DFT results

| crystal | space group | system | functional | result |
|---|---|---|---|---|
| orthorhombic Sc2Ru3Ga | No. 65 | on the lattice of Sc2Ru3Sn | DFT-r2SCAN | mean density of states in a window of roughly ±0.2 eV centred on EF 0.938 states/eV per atom; free-carrier plasma energy averaged over all directions 5.014 eV; direction-averaged ρλ 9.229 10⁻¹⁶ Ω m² |
| tetragonal Ir3PtAl4 | No. 123 | - | WC | mean density of states in a window of roughly ±0.2 eV centred on EF 0.195 states/eV per atom |